Simulation summary

## HfC(100) [Fm-3m]/ScAlN2(110) [Pmc21] [wurtzite (10-10)] junction, coincidence cell 2
r²SCAN+rVV10 results
remark: this method failed a lab check: work of separation
work of separation: 1.61 J m⁻²

## Nb3Mo5 (P4/mmm)
r²SCAN results
V/N: 16.4 Å³ per atom

## TiSe2(0001) [P-3m1]/Cu(100) [Fm-3m] junction
r²SCAN+rVV10 results
work of separation: 1.36 J m⁻²
closest atomic contact across the interface: 2.40 Å
contact potential difference Φ(TiSe2) − Φ(Cu): 0.858 eV

## GaSb(100) [F-43m]/MoTe2(0001) [P63/mmc] junction, coincidence cell 2
r²SCAN+rVV10 results
work of separation: 0.307 J m⁻²
closest atomic contact across the interface: 3.12 Å
interface dipole: 0.212 eV

## Cd(10-10) [P63/mmc] contact on LiZnN(110) [F-43m]
r²SCAN+rVV10 with HSE06 band edges results
remark: this method failed a lab check: a barrier's change between two metals on one substrate
φBn: 0.587 eV
φBp: 1.31 eV

## In0.4375Al0.375Ga0.1875As/In0.5Ga0.5As on InP(001)
HSE06 + SOC results
conduction band discontinuity ΔEc (positive if higher in In0.5Ga0.5As): -0.358 eV
valence band discontinuity ΔEv (positive if higher in In0.4375Al0.375Ga0.1875As): -0.190 eV
computed energy gap of In0.4375Al0.375Ga0.1875As: 1.20 eV
computed energy gap of In0.5Ga0.5As: 0.652 eV

## La(110) [Fm-3m]/W(110) [Im-3m] junction, coincidence cell 2
r²SCAN+rVV10 results
work of separation: 3.02 J m⁻²
closest atomic contact across the interface: 2.85 Å
contact potential difference Φ(La) − Φ(W): -2.06 eV

## β-Ga1.5In0.5O3/β-Al0.75In0.5Ga0.75O3, (001) orientation, at the in-plane lattice constant of β-In0.25Ga1.75O3
a dielectric-dependent hybrid + SOC results
conduction band discontinuity ΔEc (positive if higher in β-Al0.75In0.5Ga0.75O3): 0.362 eV
computed energy gap of β-Ga1.5In0.5O3: 4.56 eV
computed energy gap of β-Al0.75In0.5Ga0.75O3: 4.94 eV